Simulation summary

Crystal & Space group & System & Method & Work function [eV] \\
\hline
MgLaIrSi2 & I-4m2 & (100) surface, 8.2 Å film & HSE06 & 3.59 \\